Al5 Rh2 Ru3 (space group P2/m) by PBEsol (remark: without LO-TO splitting) → highest zone-center phonon 364 cm-1
F4 Fr5 H1 (space group I4/m) by PET-MAD-S 1.6 (machine-learned potential) → formation energy -2.17 eV/atom
Al3 Cu2 La1 (space group P6/mmm) by HSE06 → formation energy -0.50 eV/atom
P1 Rh1 Ti1 (space group F4̄3m) by PBEsol → volume 15.4 Å³/atom